Computed values

palladium monotelluride (PdTe) (R3m); DFT-PBEsol (remark: without LO-TO splitting); highest zone-center phonon frequency 203 cm-1
zinc-blende magnesium sulfide; PET-OMat-S+D3(BJ) (machine-learned potential); energy relative to the P42/mnm structure -31.00 meV/atom